Simulation summary

* hydroxylated monoclinic HfO2(001), with 7.6 bridging OH per nm², surface Hf atom (bonded to 6 O, and to O of the adsorbate; 1.1 Å below the adsorbate-free surface's top heavy atom) beside reacted acetic acid (split into C2H3O2 (on Hf) and H (on O)), coverage 0.95 per nm²: r2SCAN ΔSCF on r2SCAN+rVV10 geometries (remark: its lab check passed, but had no case like this; its calibration, in a metal, may not carry over; other products may be lower; less sure for a transition metal in a compound) core-level Hf 4f7/2 binding energy (from the vacuum level of the adsorbate-free surface, calibrated to one measured line) 21.76 eV